{"formula": "Li3BaZn2", "sg": "Cmcm", "xc": "DFT-r2SCAN", "volume [Å³ per atom]": 23.6}
{"formula": "tetragonal thallium perrhenate", "xc": "r²SCAN+rVV10", "E_form [eV atom⁻¹]": -1.66}